According to PBEsol, rhombohedral Co2IrSc4(10-11) surface (space group R-3m, rhombohedral) (11.2 Å film) has a density of states within about 0.2 eV of the Fermi level of 0.776 states/eV per atom.

According to r2SCAN+rVV10, neutral Vac_Se (next to 1 V and 2 W) in a sheet of VMoWSe6 (27-atom cell) has a net spin moment of the cell of 3 μB and a largest spin moment on one atom of 1.448 μB.

At the r2SCAN level, cubic PtBa2LiO6 (space group Fm-3m, cubic) shows a lattice constant a of 8.090 Å.

At the r2SCAN level, orthorhombic Ti2ScN2(010) surface (space group Immm, orthorhombic) (4.1 Å film) shows a mean distance to the nearest neighbour of 2.095 Å, a distance between the film's outermost nuclei of 2.211 Å and a shortest distance between two atoms of 2.042 Å.

According to PBEsol, orthorhombic vanadium(III) fluoride(001) surface (space group Pnma, orthorhombic) (7.8 Å film) has a density of states within about 0.2 eV of the Fermi level of 0.444 states/eV per atom, a spin polarisation near the Fermi level of 100 % and a largest spin moment on one atom of 1.893 μB.

According to PBEsol, rhombohedral Ag2AuSr (space group R3m, rhombohedral) has a density of states within about 0.2 eV of the Fermi level of 0.336 states/eV per atom and a mean Fermi velocity of 8.117 10⁵ m/s.

At the TM level, Co substituting for Al in MgAl2O4 (space group Cmcm) (1 in 20) shows a net spin moment of the cell of 4 μB and a largest spin moment on one atom of 2.960 μB.

At the r2SCAN level, the (11-20) surface of RbMgSbBr6 (space group P312) (7.1 Å film) shows a surface energy of 0.11 J/m².

At the r2SCAN level, a two-dimensional structure of PdPt3Se8 shows an ionization potential of 5.90 eV.

According to r2SCAN+D3(BJ), monoclinic RuPbO3 (space group P2_1/m, monoclinic) has a volume of 13.1 Å³ per atom.

According to rVV10, a sheet of Bi2Te3 (space group R3m) (2 layers) (remark: doubtful) has an ionization potential of 5.24 eV. When Bi2Te3 (R-3m) is measured, the ionisation energy is 5.3 eV (photoemission threshold).

According to r2SCAN, the (10-11) surface of Au2Sn3 (space group R-3c) (11.7 Å film) has a surface energy of 0.47 J/m².

According to r2SCAN, the (100) surface of Mn2Zr2CGe2 (space group I4/mmm) (3.8 Å film) has a surface energy of 1.73 J/m².

According to r2SCAN+D3(BJ)-ATM, neutral V_Se (next to 2 Al and 1 Ga) in a sheet of AlGaSe3 (60-atom cell) (remark: doubtful) has an ionization potential of 5.87 eV.

According to PBEsol, tetragonal Ba8SrCa3N4Bi4 (space group I4/mmm, tetragonal) has a volume of 30.1 Å³ per atom.

At the LDA level, Fe substituting for Si in Ti5Si3 (space group P63/mcm) (1 in 12) (remark: doubtful: it includes the strain energy of another functional's geometry) shows a substitution energy of 2.30 eV.

At the bond-order (force field) level, orthorhombic Cd6Te5Se (space group I222, orthorhombic) (remark: doubtful: it relaxed to a cell whose proportions differ from the given one's by over 8%) shows a volume of 28.6 Å³ per atom.

According to r2SCAN+rVV10, the (0001) surface of Mn3N2 (space group R-3c) (9.1 Å film) (remark: doubtful: it includes the strain energy of another functional's geometry) has a surface energy of 1.48 J/m².

At the HSE06 level, In_Hg in wurtzstannite HgCu2GeS4 (1 in 4) shows a computed widest gap near the Fermi level of 0.990 eV and a computed gap between filled and empty levels of 0.000 eV. Experimentally, undoped HgCu2GeS4 (high-temperature orthorhombic, Pmn21) has a band gap of 1.6 eV.

According to HSE06, rhombohedral SnGe3S2Se2(11-20) surface (space group R3m, rhombohedral) (5.9 Å film) has an electron affinity of 3.96 eV.

At the MEAM (force field) level, tetragonal NiCo2 (space group I4/mmm, tetragonal) shows a shear modulus (Hill average) of 87.92 GPa, a Young's modulus (Hill average) of 230.1 GPa, an elastic constant C11 of 333.4 GPa, an elastic constant C12 of 109.3 GPa, an elastic constant C13 of 157.8 GPa and an elastic constant C33 of 284.6 GPa.

According to r2SCAN, tetragonal Sn4Ag(101) surface (space group P4/nbm, tetragonal) (6.6 Å film) has a surface energy of 0.43 J/m².

According to r2SCAN, neutral V_Se (next to 3 Ca, 2 Mn and 1 Sn) in monoclinic SnMnCa2Se4 (space group P2/m, monoclinic) (32-atom cell) has a net spin moment of the cell of 20 μB and a largest spin moment on one atom of 4.610 μB.

According to HISS, orthorhombic cobalt tellurite(001) surface (space group Pnma, orthorhombic) (5.3 Å film) (remark: not the ground state) has a net moment of 0.60 μB per atom.

According to HSE06, Sb substituting for S (next to 3 Re) in TaRe3S4Te4 (space group R3m) (1 in 16) has a density of states within about 0.4 eV of the Fermi level of 0.286 states/eV per atom.

At the HSE06 level, a (010) thin film of MoW2Ta (about 11 Å thick (on the ordered crystal's own axes), with Ru for the outermost Mo) shows a density of states within about 0.2 eV of the Fermi level of 0.416 states/eV per atom.

At the r2SCANh level, neutral V_Si (site 1 of 3) in monoclinic Mg3GeSi4N8 (space group C2, monoclinic) (32-atom cell) shows a computed widest gap near the Fermi level of 1.085 eV and a computed gap between filled and empty levels of 1.085 eV.

According to MS-PBEl, tetragonal Ta3ZrC4 (space group I4/mmm, tetragonal) has a density of states within about 0.4 eV of the Fermi level of 0.293 states/eV per atom.

According to HSE06, the (010) surface of Th2Al2C3 (space group Pnnm) (11.5 Å film) has a computed band gap of 0.00 eV.

At the LDA+SOC level, orthorhombic Cu3ZrHf (space group Cmcm, orthorhombic) shows a density of states within about 0.2 eV of the Fermi level of 0.714 states/eV per atom.

According to OFR2, neutral Ag_Pt in tetragonal AgPt2Sc (space group I4/mmm, tetragonal) (32-atom cell) has a density of states within about 0.4 eV of the Fermi level of 0.341 states/eV per atom.

According to LDA, trigonal AlCu4(10-11) surface (space group P-3m1, trigonal) (9.0 Å film) has a work function of 4.73 eV.